DFT results

According to r2SCAN+rVV10, CrRuTe3 [P-31c] has a density of 7.74 g/cm³, an energy above competing phases of 130 meV/atom, a cohesive energy of 3.88 eV/atom and a states at Fermi level of 0.39 per eV per atom.
At the r2SCAN meta-GGA level, Na3AuHf2O6 [Cm, no. 8] (spin-unpolarized) shows a density of 7.40 g/cm³ and a cohesive energy of 5.52 eV/atom.
According to r2SCAN+rVV10, BaMg3Cd2Bi4 [P-3m1] has a density of 6.82 g/cm³, an energy above competing phases of 40 meV/atom, a cohesive energy of 2.46 eV/atom and a states at Fermi level of 0.09 per eV per atom.
At the r2SCAN+rVV10 level, hafnium ditelluride (HfTe2) [P63mc, no. 186] shows a density of 7.66 g/cm³, an energy above competing phases of 7 meV/atom, a cohesive energy of 4.87 eV/atom and a states at Fermi level of 0.14 per eV per atom.
According to r2SCAN meta-GGA, Ag2PtZrO5 [C2/m, no. 12] has a density of 6.86 g/cm³, an energy above competing phases of 156 meV/atom and a cohesive energy of 4.83 eV/atom.
According to DFT (PBEsol), Co2Rh4Be3Al2 [I4/mmm, no. 139] has a density of 8.23 g/cm³, an energy above competing phases of 47 meV/atom and a states at Fermi level of 0.55 per eV per atom.
At the r2SCAN+rVV10 level, molybdenum difluoride dioxide (MoO2F2) [P63, no. 173] shows a density of 3.41 g/cm³, an energy above competing phases of 38 meV/atom and a cohesive energy of 5.11 eV/atom. As measured, MoO2F2 (phase not stated) has a density of 3.494 g/cm³ (298 K).
At the r2SCAN meta-GGA level, BaMo2O6 [Pnma, no. 62] shows a density of 6.00 g/cm³, an energy above competing phases of 59 meV/atom, a cohesive energy of 5.86 eV/atom and a states at Fermi level of 0.15 per eV per atom.
According to r2SCAN meta-GGA, Li2BaFeAlAs2P [Pmmn] has a density of 4.36 g/cm³, an energy above competing phases of 16 meV/atom, a cohesive energy of 3.69 eV/atom and a states at Fermi level of 0.04 per eV per atom.
At the DFT (PBEsol) level, Co2Ni [Pnma, no. 62] shows a density of 9.42 g/cm³ and a states at Fermi level of 0.81 per eV per atom.
At the r2SCAN+rVV10 level, Sc3MgPtP5 [P21/m, no. 11] shows a density of 4.69 g/cm³, a cohesive energy of 5.07 eV/atom and a states at Fermi level of 0.147 per eV per atom.
At the r2SCAN+rVV10 level, Lu2SnO4 [P212121, no. 19] shows a density of 8.82 g/cm³, an energy above competing phases of 144 meV/atom and a cohesive energy of 6.52 eV/atom.
At the r2SCAN+rVV10 level, LaHfO2(AsO4) [P2/c, no. 13] shows a density of 7.05 g/cm³, an energy above competing phases of 25 meV/atom and a cohesive energy of 6.49 eV/atom.
At the r2SCAN meta-GGA level, CuInSnGeAs4 [I-4] shows a density of 5.58 g/cm³, an energy above competing phases of 7 meV/atom and a states at Fermi level of 0.00 per eV per atom.
At the r2SCAN+rVV10 level, Li4TlInBi2 [P-3m1, no. 164] shows a density of 7.12 g/cm³, an energy above competing phases of 51 meV/atom, a cohesive energy of 2.45 eV/atom and a states at Fermi level of 0.09 per eV per atom.
At the r2SCAN+rVV10 level, RhC3O6 [R-3, no. 148] (spin-unpolarized) shows a density of 2.64 g/cm³ and a cohesive energy of 5.67 eV/atom.
According to r2SCAN meta-GGA, Lu2RuO6 [C2/c] has a density of 8.36 g/cm³, an energy above competing phases of 22 meV/atom and a cohesive energy of 6.13 eV/atom.
According to r2SCAN meta-GGA, LaTiGe3 [P63/mmc] has a density of 6.58 g/cm³, an energy above competing phases of -58 meV/atom, a cohesive energy of 4.82 eV/atom and a states at Fermi level of 0.25 per eV per atom.
At the r2SCAN meta-GGA level, TiNb2Mn4Al [P4/mmm, no. 123] shows a density of 6.60 g/cm³, a cohesive energy of 4.37 eV/atom and a states at Fermi level of 0.728 per eV per atom.
At the r2SCAN+U level, Ni2ZrO5 [P21/c, no. 14] shows a density of 5.73 g/cm³, an energy above competing phases of 141 meV/atom and a states at Fermi level of 0.08 per eV per atom.
At the r2SCAN+rVV10 level, Bi4Ir3O12 [P21/c] (no spin) shows a density of 10.35 g/cm³, a cohesive energy of 4.68 eV/atom and a states at Fermi level of 0.247 per eV per atom.
At the r2SCAN meta-GGA level, ZrNbO4 [C2/c] shows a density of 6.07 g/cm³, an energy above competing phases of 79 meV/atom and a cohesive energy of 7.10 eV/atom.
According to r2SCAN meta-GGA, MnIrGa [I-4m2, no. 119] has a density of 10.35 g/cm³, an energy above competing phases of 116 meV/atom, a cohesive energy of 4.75 eV/atom and a states at Fermi level of 0.28 per eV per atom.
According to r2SCAN+rVV10, MgSi2Se5 [C2221] has a density of 3.93 g/cm³ and a cohesive energy of 3.80 eV/atom.